{"compound": "Ni4Pt2Si3", "space_group": "Amm2", "system": "+0.5% uniaxial strain along [010]", "method": "GGA-PBEsol", "density of states N(E) averaged over approximately E_F ± 0.2 eV [states/eV per atom]": 0.247}
{"compound": "MgAg₃", "space_group": "Cmmm", "method": "GGA-PBE", "density of states N(E) averaged over approximately E_F ± 0.2 eV [states/eV per atom]": 0.281, "⟨v_F⟩ [10⁵ m/s]": 11.15}